## GeMg₂Pt₄ in P4/mmm
r2SCAN results
ρ: 13.36 g/cc
E_coh: 4.96 eV atom⁻¹
density of states at the Fermi level: 0.254 per eV per atom

## S₃₂V₁₇ in P1
r2SCAN results
ρ: 3.53 g/cc
energy relative to competing phases: 24 meV atom⁻¹
E_coh: 4.62 eV atom⁻¹

## AlFeGa₂Mn₂ in P4/nmm, (113) slab, slab: large
r2SCAN results
H adsorption energy (r2SCAN): -0.39 eV

## LaP₂S₂Tm in Pnma
r2SCAN+rVV10 results
shear modulus μ: 52 GPa
Young's modulus (Y): 129 GPa

## RbNaSm2O4 in P63/mmc
HSE06 results
remark: 4f levels left out
calculated smallest valence-to-conduction band separation at the same k-point: 5.38 eV
calculated Eg (with SOC): 5.32 eV

## AgF₆Hf in C2/m
r2SCAN+rVV10 results
magnetic moment: 0.00 Bohr magnetons per atom

## As₂RaSn in I4/mcm, (100) slab
r2SCAN+rVV10 results
specific surface energy: 0.64 J m⁻²

## GaISe in Pca2₁, selenium-site arsenic
r2SCAN+rVV10, against HSE06's band edges results
acceptor ionization energy ΔEA from the valence band edge: 0.92 eV
deepest defect transition level, from the nearer of the VBM and CBM: 0.92 eV

## monoclinic InO₄V in C2/m, (110) slab
band alignment in G0W0 (on r2SCAN's bands) results
G0W0 ionization potential: 8.19 eV
one-shot GW electron affinity at the most stable facet: 2.94 eV

## Au₄Ir₂Zr₃ in C2/m
r2SCAN results
mean atomic volume: 18.2 Å³ per atom

## ordered Na₀.₅Li₀.₅SnN in Cm, (001) slab
r2SCAN+rVV10 results
remark: may be polar
specific surface energy: 0.72 J m⁻²

## LaPd₅Si₂Y in P4/mmm
r2SCAN results
incompressibility: 130 GPa